[transition-state theory on r²SCAN+rVV10] isolated Au adatom on Mo(110) under 3% biaxial compressive strain (remark: not checked against measurements): hopping rate per path in the easiest direction at 25 °C = 4e+07 s⁻¹, hopping rate per path in the easiest direction at 100 °C = 2.6e+08 s⁻¹, hopping rate per path in the easiest direction at 250 °C = 2.2e+09 s⁻¹, hopping rate per path in the easiest direction at 400 °C = 7.3e+09 s⁻¹
[transition-state theory on PBEsol with r²SCAN+rVV10's prefactor] one adsorbed Al atom on the bare (100) surface of MgO (remark: the same calculation in r2SCAN+rVV10 missed its lab check on barriers): hopping rate per path in the easiest direction at 25 °C = 1.9e+06 s⁻¹, hopping rate per path in the easiest direction at 100 °C = 3.6e+07 s⁻¹, hopping rate per path in the easiest direction at 250 °C = 9.8e+08 s⁻¹, hopping rate per path in the easiest direction at 400 °C = 6.2e+09 s⁻¹
[transition-state theory on r²SCAN+rVV10] one Ni adatom on strained Al(111) (ε_xx = ε_yy = +1.5%) (remark: not checked against measurements; only a scale, as the barrier is under 3 kT): hopping rate per path in the easiest direction at 100 °C = 2e+11 s⁻¹, hopping rate per path in the easiest direction at 250 °C = 4.4e+11 s⁻¹, hopping rate per path in the easiest direction at 400 °C = 7e+11 s⁻¹
[transition-state theory on r²SCAN+rVV10 with PBEsol's prefactor] a single Bi adatom on Pd(111) (remark: this method missed its lab check on barriers; the slab's magnetism may be an artefact; only a scale, as the barrier is under 3 kT): hopping rate per path in the easiest direction at 250 °C = 1.1e+11 s⁻¹, hopping rate per path in the easiest direction at 400 °C = 1.9e+11 s⁻¹
[transition-state theory on r²SCAN+rVV10] a single Bi adatom on Mg(0001) (remark: this method missed its lab check on barriers; only a scale, as the barrier is under 3 kT): hopping rate per path in the easiest direction at 100 °C = 7.9e+10 s⁻¹, hopping rate per path in the easiest direction at 250 °C = 1.7e+11 s⁻¹, hopping rate per path in the easiest direction at 400 °C = 2.7e+11 s⁻¹
[transition-state theory on RPBE with r²SCAN+rVV10's prefactor] a single Mn adatom on Pt(111) (remark: the same calculation in r2SCAN+rVV10 missed its lab check on barriers): hopping rate per path in the easiest direction at 25 °C = 1.1e+10 s⁻¹, hopping rate per path in the easiest direction at 100 °C = 3.3e+10 s⁻¹, hopping rate per path in the easiest direction at 250 °C = 1.1e+11 s⁻¹
[transition-state theory on r²SCAN+rVV10] one adsorbed Nb atom on the bare (110) surface of NiAl (remark: this method missed its lab check on barriers): hopping rate per path in the easiest direction at 25 °C = 13000 s⁻¹, hopping rate per path in the easiest direction at 100 °C = 880000 s⁻¹, hopping rate per path in the easiest direction at 250 °C = 1e+08 s⁻¹, hopping rate per path in the easiest direction at 400 °C = 1.5e+09 s⁻¹
[transition-state theory on rev-vdW-DF2 with r²SCAN+rVV10's prefactor] isolated Ag adatom on a 1T-HfS2 monolayer (remark: the same calculation in r2SCAN+rVV10 missed its lab check on barriers; only a scale, as the barrier is under 3 kT): hopping rate per path in the easiest direction at 400 °C = 9.8e+10 s⁻¹
[transition-state theory on PBEsol with r²SCAN+rVV10's prefactor] B monomer on Os(0001) (remark: the same calculation in r2SCAN+rVV10 missed its lab check on barriers): hopping rate per path in the easiest direction at 25 °C = 340 s⁻¹, hopping rate per path in the easiest direction at 100 °C = 43000 s⁻¹, hopping rate per path in the easiest direction at 250 °C = 1.1e+07 s⁻¹, hopping rate per path in the easiest direction at 400 °C = 2.3e+08 s⁻¹
[transition-state theory on r²SCAN+rVV10] isolated Mn adatom on Ir(111) under 1.5% biaxial compressive strain (remark: not checked against measurements): hopping rate per path in the easiest direction at 25 °C = 4e+09 s⁻¹, hopping rate per path in the easiest direction at 100 °C = 1.4e+10 s⁻¹, hopping rate per path in the easiest direction at 250 °C = 6.2e+10 s⁻¹
[transition-state theory on PBEsol with r²SCAN+rVV10's prefactor] isolated H adatom on a 1T-HfSe2 monolayer (remark: the same calculation in r2SCAN+rVV10 missed its lab check on barriers): hopping rate per path in the easiest direction at 25 °C = 2.1e+11 s⁻¹, hopping rate per path in the easiest direction at 100 °C = 4.4e+11 s⁻¹, hopping rate per path in the easiest direction at 250 °C = 1.1e+12 s⁻¹
[transition-state theory on HSE06//r²SCAN+rVV10 with r²SCAN+rVV10's prefactor] single Sn adatom on monolayer MoSe2 (remark: the same calculation in r2SCAN+rVV10 missed its lab check on barriers; only a scale, as the barrier is under 3 kT): hopping rate per path in the easiest direction at 400 °C = 1.2e+10 s⁻¹
[transition-state theory on r²SCAN+rVV10] Cr monomer on Ag(100) (remark: this method missed its lab check on barriers): hopping rate per path in the easiest direction at 25 °C = 87000 s⁻¹, hopping rate per path in the easiest direction at 100 °C = 2.9e+06 s⁻¹, hopping rate per path in the easiest direction at 250 °C = 1.6e+08 s⁻¹, hopping rate per path in the easiest direction at 400 °C = 1.5e+09 s⁻¹
[transition-state theory on RPBE with r²SCAN+rVV10's prefactor] a single Ni adatom on Cu(111) under 3% of biaxial tension (remark: not checked against measurements; only a scale, as the barrier is under 3 kT): hopping rate per path in the easiest direction at 25 °C = 3.7e+11 s⁻¹, hopping rate per path in the easiest direction at 100 °C = 5.3e+11 s⁻¹, hopping rate per path in the easiest direction at 250 °C = 7.9e+11 s⁻¹, hopping rate per path in the easiest direction at 400 °C = 9.8e+11 s⁻¹
[transition-state theory on RPBE with r²SCAN+rVV10's prefactor] single F adatom on bare CoSi2(111), ending in a Si-Co-Si trilayer (remark: the same calculation in r2SCAN+rVV10 missed its lab check on barriers): hopping rate per path in the easiest direction at 25 °C = 1.1e-06 s⁻¹, hopping rate per path in the easiest direction at 100 °C = 0.0060 s⁻¹, hopping rate per path in the easiest direction at 250 °C = 110 s⁻¹, hopping rate per path in the easiest direction at 400 °C = 27000 s⁻¹
[transition-state theory on PBEsol] single Cl adatom on the clean (0001) surface of α-quartz SiO2, reconstructed into siloxane bridges (remark: the same calculation in r2SCAN+rVV10 missed its lab check on barriers; the prefactor is assumed, and may be tenfold off): hopping rate per path in the easiest direction at 25 °C = 6e+10 s⁻¹, hopping rate per path in the easiest direction at 100 °C = 1.9e+11 s⁻¹